Calculated properties

With RPBE, we obtain for S at the [-111] Σ13 (431) symmetric tilt grain boundary in bcc Mo (one solute atom per 1.01 nm²) (remark: only its sign in r2SCAN was checked against measurements) a Rice-Wang change in the work of separation per solute atom (negative if embrittling) (solute at its most stable site on either fracture surface) of -2.53 eV.